DFT results

| Formula | Symmetry | Case | Method | Remark | Result |
|---|---|---|---|---|---|
| CdZn2S3 | C2221 | - | HSE06 | - | calculated minimum vertical gap between the valence and conduction bands 2.82 eV |
| CsCr$_{5}$S$_{8}$ | C2/m, no. 12 | - | r2SCAN | - | density ρ 3.99 g/cc; signed distance to the hull of all other phases (positive above) -26 meV/atom; cohesive energy 4.14 eV per atom |
| VNi7Si16 | Fm-3m | (211) surface | r2SCAN | - | surface energy γ 1.4 J/m² |
| Ta$_{3}$GaC$_{2}$ | P6$_{3}$/mmc, no. 194 | (0001) surface plane, sites: 1 | RPA, on RPBE's structures | - | hydrogen adsorption energy in the random phase approximation -1.30 eV; nitrogen adsorption energy in the random phase approximation -2.11 eV; E$_{ads}$(H) − E$_{ads}$(N) (RPA) 0.82 eV |
| ordered Sn$_{0.25}$Ge$_{0.75}$Te | R3m, no. 160 | chlorine interstitial defect (Cl$_\text{i}$) | a hydrogen-like model (on r2SCAN+rVV10's band mass) | a hydrogen-like estimate | acceptor level above the VBM 0.00 eV; min(E$_{T}$ − E$_{V}$, E$_{C}$ − E$_{T}$) for the deepest defect level 0.00 eV |
| Y$_{5}$P$_{4}$Se | Immm, no. 71 | - | r2SCAN | - | magnetic moment 0.0 μB/atom |
| BaMg$_{6}$Zn$_{4}$ | P$\bar{6}$m2, no. 187 | - | r2SCAN | - | shear elastic modulus 30 GPa; elastic modulus 72 GPa |
| Sc$_{4}$GeN$_{3}$ | P6$_{3}$/mmc, no. 194 | - | r2SCAN | - | shear elastic modulus 120 GPa; elastic modulus 289 GPa |